Simulation summary

[PET-MAD-S 1.6 (machine-learned potential)] iridium oxide (IrO2) (space group P42/mnm), (110)-plane biaxial strain: -2%: energy relative to the unstrained cell = 20.11 meV/atom, mean in-plane stress, positive in tension = -15.63 GPa